Calculated properties

We ran r²SCAN+rVV10 on CO on clean amorphous HfO$_{2}$ (undissociated, 0.84 molecules/nm²) (remark: one small patch, and a learned potential made the glass) and found that its deformation energy of the surface is 0.06 eV, its deformation energy of the adsorbate is 0.00 eV, its adsorbate-slab interaction energy, excluding deformation energies is -0.88 eV, its nonlocal correlation contribution to the adsorption energy (dispersion) is -0.14 eV, its ΔZPE_ads is 0.06 eV and its largest harmonic wavenumber of the adsorbed species is 2221 1/cm. We ran rev-vdW-DF2 on the transition state for diffusion of O into the Si-terminated IrSi(011) surface (axes b < a < c, the most weakly bound atom of an adsorbed layer of 10.2 O atoms/nm² (8 per cell), with the others left on the surface, between its most stable site on the surface and that up to 2.15 Å deep) (remark: the layer reconstructs the surface, and other reconstructions may be lower; a whole plane shifted sideways, so it may depend on the slab's size; the highest saddle may be that of a move along the surface; the saddle leads to a state with a displaced host atom) and found that its vibrational wavenumber of O in the frozen host (lower of two modes normal to the path) is 397 1/cm and its frequency ν of the stiffer of the two O vibrations perpendicular to the diffusion path, host held fixed is 662 1/cm. When gaseous Hf(NMe2)3(OSiH3)⁺ (doublet, cation of: tris(dimethylamido)(siloxo)hafnium) is calculated with ωB97X-D3(BJ), the ZPE correction is 7.471 eV. We ran LDA on r²SCAN+rVV10 geometries on a free-standing Hf$_{0.5}$Zr$_{0.5}$O$_{2}$ slab (parent phase: monoclinic P21/c, orientation: ($\bar{1}$11), cation layers: 6) (Hf and Zr in alternate planes, 2×1 cell, bare, doped with 2 Y for Hf and 1 O vacancy per 88 Å² cell, dopants in the second cation layer) (remark: the same calculation in r2SCAN+rVV10 missed its lab check; includes a move of the O vacancy to the surface) and found that its yttrium segregation energy with respect to the slab center (negative values favor segregation) is -0.338 eV per Y. We ran r²SCAN+rVV10 on the reaction O-Co(C5H5)* + H2 → O-CoH* + CpH (co-reactant's ligand exchange; following O-H* + CoCp2 → O-Co(C5H5)* + CpH; the grafted Co is bonded to one O and one OH of the surface) on α-cristobalite SiO$_{2}$(101) with 4.9 Q3 silanols (single Si-OH) per nm² (A = 1.63 nm² per surface cell) (remark: its electronic state is in doubt; the reference surface isn't in its lowest form) and found that its ΔZPE of the transition state relative to the separated reactants is 0.15 eV, its ZPE shift of the initial-state adsorption energy (before reaction) is 0.20 eV and its zero-point correction to ΔE$_{rxn}$, from the separated reactants to the separated products is 0.14 eV. When the band of the symmetric W-O stretch of O bonded to three W (one mode per cell) at the reacting site after the step MoO2Cl2 → MoOCl2* + O* on pristine W(110) (in-plane cell area of 1.1 nm²) is calculated with rev-vdW-DF2 (remark: such values missed their lab check in r2SCAN+rVV10; the product may have lower forms), the band position (harmonic approximation) is 548 1/cm. When the etch step (*Ge)SiH3 + HF(g) → *GeH + SiH3F(g) (HF breaking the last Si-Ge back bond) on H-terminated Ge(111) (one H per surface Ge atom) (simulation cell of 1.25 nm²) is calculated with r²SCAN+rVV10, the Si-F distance at the transition state (a bond that the reaction forms) is 1.94 Å, the Ge-H distance at the transition state (a bond that the reaction forms) is 1.82 Å, the fluorine–hydrogen separation in the transition state for the bond that breaks is 1.21 angstrom, the silicon–germanium separation in the transition state for the bond that breaks is 2.68 angstrom and the TS imaginary frequency (lower bound) is 966 1/cm. We ran ωB97X-D3(BJ) on the gas-phase protolysis Rh(MeCp)(chd) + HBr → Rh(chd)Br + MeCpH (MeCpH: 1-methylcyclopentadiene, chd: 1,3-cyclohexadiene) and found that its entropy of the singlet transition state relative to the separated reactants at 298 K and 1 bar is -153.3 J/(mol K) and its ZPVE term in the enthalpy barrier for the singlet channel with respect to infinitely separated reactants is 2.0 kJ/mol. We ran rev-vdW-DF2 on Hf(CH$_{3}$O)(ads) → Hf(ads) + CH$_{3}$O(ads) on HfSi(210) (b < c < a), Si termination (remark: the saddle has no imaginary mode on a rigid slab) and found that its r(Hf···O) of the scissile bond in the transition structure is 4.10 angstrom, its Bader charge on the adsorbate in the transition state (net) is -0.05 e and its zero-point vibrational energy correction to the forward reaction barrier is -0.01 eV. When a Si dangling bond (backed by three C) with added O near the interface of SiO2 on the polar faces of 4H-SiC (model 3) (0.7 Å into the 4H-SiC from interface 1, the Si face, (0001), of 4H-SiC against SiO2) is calculated with HISS (remark: one site in one model; the site was built around H, so may be tight; a lower structure may be missing; not checked against measurements), the passivation energy (negative if exothermic) relative to molecular O$_{2}$, for E$_{F}$ at the 4H-SiC mid-gap is -2.83 eV and the passivation reaction energy (negative if exothermic) from H2O, releasing H2 (Fermi level at mid-gap of 4H-SiC) is -0.07 eV. We ran r²SCAN with semicore states on a Ga atom (bonded to 5 O at 1.86 to 2.06 Å) in amorphous indium gallium oxide with an atomic In:Ga ratio of 1:2 (defect-free quenched configuration #6) (remark: such values missed their lab check; a learned potential made the glass) and found that its ⁷¹Ga quadrupolar coupling constant C_Q is -7.7 MHz. We ran DFT-PBEsol on the band of the antisymmetric N-H stretch of hydrogen-bonded NH2 bonded to Si (2 modes per cell) at the reacting site before the step N-H* + SiMe3(NMe2) → N-SiMe3* + HNMe2 on β-Si$_{3}$N$_{4}$(10$\bar{1}$0) with NH$_{2}$ and NH coverages of 4.5 and 4.5 nm⁻² (in-plane cell area of 1.3 nm²) (remark: not checked against measurements; rough, from few k-points) and found that its in-plane infrared intensity I$_{x}$ + I$_{y}$ per cell is 65 km/mol.